trigonal Hf2SSe2Te (P3m1), I at the Se position (site 2 of 2), 25% I-doped; r2SCAN+D3(BJ); density of states within about 0.4 eV of the Fermi energy 0.244 states/eV per atom
tetragonal SnSiGe2 (P-4m2); GGA-PBE; density of states within about 0.4 eV of the Fermi energy 0.061 states/eV per atom; ΔE_mix vs. F-43m SiGe and F-43m SnGe 47.95 meV per atom
monoclinic WHfO5 (Pm); GGA-PBEsol (remark: doubtful: the average over energy may be far from the value at the Fermi level itself, and can even change the other way); density of states within about 0.4 eV of the Fermi energy 0.046 states/eV per atom
6R-CaSi2 (R-3m), Al substituting for Si (site 1 of 2), 6.25% Al; LDA; density of states within about 0.4 eV of the Fermi energy 0.203 states/eV per atom
SrHfSb6 (P4/mmm); LDA; density of states within about 0.4 eV of the Fermi energy 0.605 states/eV per atom
orthorhombic Ga4In2P3Sb3 (Pmm2), Si at the Ga position (next to 4 Sb), 1 of 8 replaced; WC; density of states within about 0.4 eV of the Fermi energy 0.146 states/eV per atom
Li4Mg3Cd (R-3m); GGA-PBE; density of states within about 0.4 eV of the Fermi energy 0.367 states/eV per atom
tetragonal Cu4CdMg (I-4m2); r2SCAN+D3(BJ); density of states within about 0.4 eV of the Fermi energy 0.369 states/eV per atom